## gaseous MnCl(CO)4⁺, sextet, cation of: tetracarbonylchloromanganese
ωB97X-D3(BJ) results
d(Mn–Cl): 2.182 Å
minimum Mn–C distance between central atom and ligand: 2.357 Å
longest center-to-ligand Mn–C distance: 2.446 Å
smallest C–Mn–C bond angle: 88 degrees
largest ∠C–Mn–C: 170 degrees
smallest C–Mn–Cl valence angle: 95 degrees